Ge1 Mg1 Sr1 (Pnma), Li-for-Mg substitution, growth conditions most conducive to defect formation
functional: r2SCAN with HSE06 band edges
E_form (EF at midgap): -0.23 eV